rev-vdW-DF2 run on atomic Cl adsorbed on bare Mo(110), coverage 0.89 per nm² finished: shortest bond from adsorbate Cl to surface Mo = 2.49 Å
rev-vdW-DF2 run on single Cl atom bound to the Si-terminated tetragonal MoSi2(112) slab already carrying 19.4 Mo adatoms per nm², 1.24 nm² surface supercell (remark: the surface itself rearranges; the layer rearranges into a lower form than its reference) finished: shortest Cl–Mo bond length between adsorbate and surface = 2.43 Å